Calculated properties

r2SCAN meta-GGA gives Ba3Pt2 (space group R-3c) a magnetisation of 0.011 T and a spin polarisation at Fermi level of -34 %. r²SCAN+U predicts that VPuO5 (space group C2/c, monoclinic) has a magnetisation of 0.31 T.